[r2SCAN+rVV10] MnF2 (manganese(II) fluoride) (P-3m1) (remark: the magnetic order is undecided): net magnetic moment μ = 1.67 μB per atom
[r2SCAN+rVV10] In7AsP6 (I-4m2): atomic volume = 25.8 A^3/atom
[r2SCAN+rVV10] SnGe4Si3 (I-42m): net magnetic moment μ = 0.00 μB per atom
[r2SCAN] NbV2O6 (P4_2/mnm): compression modulus = 239 GPa
[r2SCAN] Ti4AlSnB3N (P-6m2): net magnetic moment μ = 0.00 μB per atom
[r2SCAN] Sc3O4F (Cc): formation energy from the elements = -3.86 eV/atom
[r2SCAN] Al2TaV3O13 (C2/m): calculated density = 4.53 g cm⁻³, signed distance to the hull of all other phases (positive above) = 60 meV per atom, E_coh = 6.27 eV/atom
[r2SCAN+U] Ni7Sc2O10 (P-1), (-212) surface: ionization energy = 5.00 eV
[r2SCAN] TaGe (P2_13): calculated bandgap = 0.00 eV
[a search for hops corrected in HSE06 (with a learned potential, which alone relaxed some or all structures)] pyrochlore yttrium pyrogermanate: lowest barrier to long-range interstitial Cu migration with the HSE06 hybrid functional = 1.96 eV
[r2SCAN] Cs18Ti4O17 (P21/c): shear modulus = 9 GPa, E-modulus = 23 GPa
[r2SCAN] ZrBe2C2 (P-3m1), interstitial hydrogen atom (H_{i}): binding energy for single-H insertion = -1.00 eV, lattice volume expansion due to a single hydrogen interstitial = 3.7 Å³, change in total magnetic moment of the cell on adding one H atom = 0.00 Bohr magnetons
[r2SCAN+rVV10] ordered Ba0.5Sr0.5Si2 (Pnma), (210) surface: surface energy per unit area = 0.66 J m⁻²
[r2SCAN+rVV10] PtSbAs (Pca2_1), (001) surface: surface energy per unit area = 1.25 J m⁻²
[r2SCAN] MgPoF6 (R-3): net magnetic moment μ = 0.00 μB per atom
[RPBE] Rh4Pd2Be5 (I4mm), (001) surface (remark: on the Rh side of (001), nearest to Rh): DFT-RPBE N2 dissociation barrier starting from the gas-phase molecule = 1.10 eV, RPBE activation energy for N2* dissociation = 1.62 eV, RPBE energy of the N2 dissociation transition state relative to the gas-phase molecule and clean surface = 1.1 eV, RPBE energy of N2 fragments coadsorbed on neighboring sites = 0.76 eV